{"compound": "Cu2HgSiS4", "space_group": "Pmn21", "system": "Re substituting for Hg, 1 in 4", "method": "LDA", "remark": "doubtful: it includes the strain energy of another functional's geometry", "energy of substitution [eV]": 3.41}
{"compound": "beta-selenium(IV) oxide", "system": "vanadium on the selenium site (site 2 of 2), 1-in-8 replacement", "method": "r²SCAN+rVV10", "energy of substitution [eV]": -4.61}
{"compound": "trigonal AlBN2", "space_group": "P3m1", "system": "germanium on the boron site (Ge_B), 1-in-9 replacement", "method": "r²SCAN", "energy of substitution [eV]": 2.81}
{"compound": "cubic InMg7", "space_group": "Fm-3m", "system": "lead on the indium site (Pb_In), 1-in-8 replacement", "method": "r²SCAN", "remark": "doubtful", "energy of substitution [eV]": 0.12}
{"compound": "tetragonal Ga2Cu2Ag", "space_group": "P4/mbm", "system": "zinc on the copper site (Zn_Cu), 1-in-12 replacement", "method": "r²SCAN", "energy of substitution [eV]": 0.52}
{"compound": "spinel zinc gallate", "space_group": "Fd-3m", "system": "selenium on the oxygen site (Se_O), 1-in-16 replacement", "method": "r²SCAN", "energy of substitution [eV]": 4.86}
{"compound": "hexagonal Pt3SrSi2", "space_group": "P6/mmm", "system": "indium on the silicon site (In_Si), 1-in-12 replacement", "method": "HSE06", "energy of substitution [eV]": 0.26}
{"compound": "Ta2NbMo5", "space_group": "I4/mmm", "system": "Sc substituting for Nb, 1 in 4", "method": "r²SCAN", "energy of substitution [eV]": 1.18}
{"compound": "alpha-diplatinum silicide", "system": "lithium on the platinum site (Li_Pt), 1-in-32 replacement", "method": "vdW-DF3-opt1", "remark": "doubtful: it includes the strain energy of another functional's geometry", "energy of substitution [eV]": 0.61}
{"compound": "orthorhombic perovskite strontium hafnate", "space_group": "Pnma", "system": "manganese on the hafnium site (Mn_Hf), 1-in-8 replacement", "method": "r²SCAN", "remark": "doubtful", "energy of substitution [eV]": 5.56}
{"compound": "trigonal ordered HgS0.25Se0.75", "space_group": "P3m1", "system": "arsenic on the sulfur site (As_S), 1-in-4 replacement", "method": "PET-MAD-S 1.6 (machine-learned potential)", "energy of substitution [eV]": 0.96}
{"compound": "monoclinic Ba4PoI4", "space_group": "C2/m", "system": "tellurium on the iodine site (Te_I) (5-fold site), 1-in-12 replacement", "method": "WC", "remark": "doubtful: it includes the strain energy of another functional's geometry", "energy of substitution [eV]": -0.47}
{"compound": "Ta4Cr2C3", "space_group": "P3m1", "system": "Hf substituting for Ta (site 4 of 4), 1 in 16", "method": "PBEsol", "energy of substitution [eV]": 0.23}
{"compound": "tetragonal ordered Mg0.5Zn0.5Zr2", "space_group": "P4/mmm", "system": "scandium on the zirconium site (Sc_Zr) (next to 4 Mg and 8 Zr), 1-in-16 replacement", "method": "OFR2", "remark": "doubtful: it includes the strain energy of another functional's geometry", "energy of substitution [eV]": -0.38}
{"compound": "Sr4SbP2", "space_group": "I-42d", "system": "Ge substituting for Sb, 1 in 4", "method": "optB88-vdW", "remark": "doubtful: it includes the strain energy of another functional's geometry", "energy of substitution [eV]": 1.38}
{"compound": "rhombohedral Al3NiPt2", "space_group": "R3m", "system": "gallium on the aluminum site (Ga_Al) (site 1 of 3), 1-in-12 replacement", "method": "MACE-MPA-0 (machine-learned potential)", "energy of substitution [eV]": 0.45}
{"compound": "Y2Sc2GaN5", "space_group": "R-3m", "system": "In substituting for Sc, 1 in 6", "method": "r²SCAN", "energy of substitution [eV]": 4.58}
{"compound": "hexagonal Ni3TiGe2", "space_group": "P6_3/mmc", "system": "silicon on the germanium site (Si_Ge), 1-in-12 replacement", "method": "PET-OMat-S (machine-learned potential)", "energy of substitution [eV]": -0.53}
{"compound": "NiSi2", "space_group": "I4/mmm", "system": "Mn substituting for Ni, under -0.75% of biaxial strain in the (001) plane, 1 in 8", "method": "SevenNet-0 (machine-learned potential)", "energy of substitution [eV]": -0.04}
{"compound": "hexagonal Au2Nb", "space_group": "P6/mmm", "system": "palladium on the gold site (Pd_Au), 1-in-18 replacement", "method": "PBEsol", "energy of substitution [eV]": -0.61}
{"compound": "tetragonal Al4NiLa2Ge2", "space_group": "I4/mmm", "system": "calcium on the lanthanum site (Ca_La), 1-in-8 replacement", "method": "optPBE-vdW", "remark": "doubtful: it includes the strain energy of another functional's geometry", "energy of substitution [eV]": 0.38}
{"compound": "CrAlF6", "space_group": "P-31c", "system": "Hg substituting for Al, 1 in 6", "method": "r²SCAN+rVV10", "energy of substitution [eV]": 10.67}
{"compound": "La3Ni7Cu2", "space_group": "C2/m", "system": "Co substituting for Ni (6-fold site), 1 in 21", "method": "HSE06", "remark": "doubtful: it includes the strain energy of another functional's geometry", "energy of substitution [eV]": 1.23}
{"compound": "monoclinic lutetium orthovanadate", "space_group": "C2/c", "system": "scandium on the lutetium site (Sc_Lu), 1-in-4 replacement", "method": "rSCAN", "remark": "doubtful: it includes the strain energy of another functional's geometry", "energy of substitution [eV]": 0.79}
{"compound": "Y2Se2Te", "space_group": "Immm", "system": "I substituting for Te, 1 in 7", "method": "PBEsol", "energy of substitution [eV]": -0.10}
{"compound": "trigonal ordered Mg0.375Zn0.625S", "space_group": "P3m1", "system": "phosphorus on the sulfur site (P_S) (site 5 of 8), 1-in-24 replacement", "method": "MACE-MPA-0+D3(BJ) (machine-learned potential)", "energy of substitution [eV]": 3.07}
{"compound": "tetragonal Cu6AgIr", "space_group": "P4/mmm", "system": "cadmium on the silver site (Cd_Ag), 1-in-4 replacement", "method": "MS-PBEl", "remark": "doubtful: it includes the strain energy of another functional's geometry", "energy of substitution [eV]": -0.11}
{"compound": "rhombohedral Cu3Fr3As2", "space_group": "R-3m", "system": "antimony on the arsenic site (Sb_As), 1-in-8 replacement", "method": "PBEsol", "energy of substitution [eV]": 0.22}
{"compound": "layered hexagonal MoMgN2", "system": "antimony on the magnesium site (Sb_Mg), 1-in-8 replacement", "method": "MACE-MPA-0 (machine-learned potential)", "energy of substitution [eV]": 5.23}
{"compound": "cubic cadmium selenide", "space_group": "Fm-3m", "system": "iodine on the selenium site (I_Se), 1-in-16 replacement", "method": "BEEF-vdW", "energy of substitution [eV]": -0.23}
{"compound": "rhombohedral In2Ti5N3", "space_group": "R-3m", "system": "thallium on the indium site (Tl_In), 1-in-8 replacement", "method": "r²SCAN", "energy of substitution [eV]": 0.62}
{"compound": "tetragonal Zn2AgPd", "space_group": "P4/mmm", "system": "copper on the palladium site (Cu_Pd), 1-in-8 replacement", "method": "PBEsol", "energy of substitution [eV]": 1.00}